At the DFT (PBEsol) level, the band of the Si-H stretch of SiH2 bonded to two Ge (the lower in wavenumber of 2 such; one mode per cell) at the reacting site before the step Cl* + H* → HCl(g) (with both atoms from the first of two neighbouring top atoms that aren't dimerised (SiH-Cl and SiH-H); each site atom also has an outer H) on otherwise H-covered Ge(001)-2×1, with its top layer of Si (2.6 nm² cell) shows a harmonic wavenumber of 2080 cm-1.

At the harmonic transition-state theory on optB88-vdW//rev-vdW-DF2 level, dissociation of adsorbed C2H2 into 2 adsorbed CH on Rh(111) at a Si precoverage of 15.9 nm⁻² (1.01 nm² surface supercell) (remark: the same calculation in rev-vdW-DF2 missed its lab check on clean surfaces' barriers) shows a log10 of the forward rate constant in s⁻¹ (200 °C) of 2.4, a log10 of the forward rate constant in s⁻¹ (300 °C) of 4.3, a log10 of the forward rate constant in s⁻¹ (400 °C) of 5.6, a log10 of the backward rate constant in s⁻¹ (300 °C, per site at unit coverages) of 0.9 and a log10 of the reaction probability per collision from the gas (300 °C) of 0.0.

According to CCSD(T)//ωB97X-D3(BJ), the gas-phase ion-pair formation e⁻ + InMe(iPr) → InMe⁻ + iPr⁺ + e⁻ (remark: not checked against measurements) has a thermochemical threshold energy at 0 K of 7.97 eV.

According to transition-state theory on optB88-vdW//r2SCAN+rVV10 (no better than guessing on published processes), the initial uptake of tetrakis(dimethylamido)hafnium after the inhibitor bis(dimethylamino)dimethylsilane (100 Pa; a layer with a one-molecule gap in each cell wherever it stays) on natively oxidised tungsten (modelled by amorphous WO3 with 4.1 OH per square nanometre) against amorphous HfO2 with 6.7 OH per square nanometre (precursor gas at 10 Pa) (remark: r2SCAN+rVV10 missed its lab check on sticking probabilities; first steps on ideal surfaces, not a film's selectivity; one patch of a glass that a learned potential made; this approach missed its lab check on selectivity; uptake on HfO2 may be too high; uptake on oxidised W may be too low) has a log10 of the uptake rate on oxidised W over that on HfO2 (150 °C) of -6.0, a log10 of the uptake rate on oxidised W over that on HfO2 (250 °C) of -6.4 and a log10 of the uptake rate on oxidised W over that on HfO2 (350 °C) of -6.6.

At the optB88-vdW//rev-vdW-DF2 level, the reaction MoH2(EtCp)2(g) + 9 CH3OH(g) → Mo(s) + 9 CO(g) + 14 CH4(g) (remark: this method missed its lab check, putting depositions too far uphill) shows an electronic reaction energy of -0.61 eV, a reaction free energy with each gas at 1 bar (200 °C) of -10.59 eV, a reaction free energy with each gas at 1 bar (300 °C) of -12.40 eV and a reaction free energy with each gas at 1 bar (400 °C) of -14.19 eV.

According to PBE0-D3(BJ)//ωB97X-D3(BJ), the reactant complex of the gas-phase reaction Mo(N(CH3)2)4 + HOSiH2OSiH2OH → Mo(OSiH2OSiH2OH)(N(CH3)2)3 + HN(CH3)2 (singlet; second reactant: a molecular model of a pair of neighbouring silanols; surface modeled: silica) (remark: not checked against measurements) has an enthalpy at 298 K relative to the separated reactants of -65.1 kJ/mol.

At the rev-vdW-DF2 level, N/W(110) (N coverage 1.8 atoms/nm², lowest-energy site) shows a vibrational frequency of N in the fixed host (lowest of three modes) of 268 cm⁻¹, a vibrational frequency of N in the fixed host (middle of three modes) of 483 cm⁻¹ and a vibrational frequency of N in the fixed host (highest of three modes) of 573 cm⁻¹.

At the HSE06 ΔSCF on r2SCAN+rVV10 geometries level, a C atom (in C7H9Ru; bonded to H, 2 C and Ru; one of 4 alike) of the adsorbed product of the step O-H* + Ru(EtCp)(dmpd) → O-Ru(EtCp)* + Hdmpd (dmpd = 2,4-dimethylpentadienyl) on hydroxylated (-111) face of monoclinic-phase HfO2 bearing 2.3 terminal and 2.3 bridging OH groups per square nanometer (surface coverage 0.76 nm⁻²) (remark: its lab check passed, but had no case like this; the product may have lower forms) shows a core-level C 1s binding energy (from the vacuum level of the adsorbate-free surface, calibrated to one measured line) of 290.01 eV.

At the transition-state theory on rev-vdW-DF2//r2SCAN+rVV10 level, the reaction O-H* + hexyne → O-(hexyne·H)* (hexyne = 3-hexyne) on beta-Si3N4 (0001) with 6.0 OH and 6.0 NH groups per nm² (at a gas pressure of 10 Pa, in a 1.50 nm² simulation cell) (remark: this method missed its lab check on sticking probabilities; the slab has a lower form) shows a Arrhenius activation energy of the reaction from the adsorbed state (250 °C) of 1.57 eV, a log10 of the rate constant of the reaction from the adsorbed state in s⁻¹ (250 °C) of -2.6, a log10 of the reverse rate constant in s⁻¹ (250 °C) of -8.9 and a log10 of the reaction probability per collision (250 °C) of -15.0.

At the optB88-vdW//rev-vdW-DF2 level, SiH* on Ir(211) (1.09 nm² surface supercell) (remark: at best metastable in rev-vdW-DF2) shows a mean formation energy per adsorbate (14.6 per nm², against SiH4(g) and H2(g)) of -1.14 eV.

At the RPBE on rescaled r2SCAN geometries level, a free-standing 0.74 nm thick (111) film of NiAl (space group Pm-3m) (9 atomic layers, both faces Al-terminated, with 7.1 O atoms/nm² adsorbed in an ordered layer on the top face, 300 K, current along [1-21]) (remark: not checked against measurements) shows a ballistic conductance per width of 4.95 G₀/nm, a ballistic conductance per cross-sectional area of 0.506 ×10¹⁵ S/m², a ratio to the bulk's ballistic conductance per area of 0.499, a ratio to the bulk's conductivity (at the same constant relaxation time) of 0.419 and a ratio to the clean film's ballistic conductance (along the same crystal direction) of 0.503.

According to optB88-vdW//rev-vdW-DF2, the surface reaction CH3NCH2_ads → CH3NCH_ads + H_ads on TiN(100), N/Ti termination (remark: the same calculation in rev-vdW-DF2 missed its lab check) has an activation barrier from the adsorbed reactant of 1.19 eV and an energy of the transition state relative to the gas-phase reactant of 0.06 eV.

According to ωB97X-D3(BJ), gaseous Zr(OtBu) (name: (tert-butoxo)zirconium) has a zero-point energy of 3.432 eV.

At the HSE06-D3(BJ)//r2SCAN+rVV10 level, the etch reaction ZnCl2(s) + THF(g) → ZnCl2(THF)(g) of bulk ZnCl2 crystal (space group Pna21) (remark: only r2SCAN+rVV10 has a lab check's verdict) shows an overall reaction energy per atom removed of 0.83 eV.

At the ωB97M-V/SMD//B3LYP-D4 with no outer waters level, the aqueous conversion of [SbCl3(OH)]⁻ (seesaw, singlet) to [SbCl3(OH)(H2O)]⁻ (square pyramidal, singlet) (water in the balanced reaction taken as liquid) (remark: not checked against measurements) shows a standard Gibbs energy change at 25 °C of 10.9 kJ/mol.

At the PBEsol on r2SCAN+rVV10 geometries level, a superlattice built from repeated rutile TiO2/SnO2 (001) bilayers (alternating 2 and 1 cation layers, zero stress, space group P21/c, ideal rutile axes with a ≤ b) (remark: not checked against measurements; the rutile cell can't hold a distortion that may lower it) shows a mean Born effective charge of O along a of -2.76 e, a mean Born effective charge of O along b of -2.79 e and a mean Born effective charge of O along c of -3.18 e.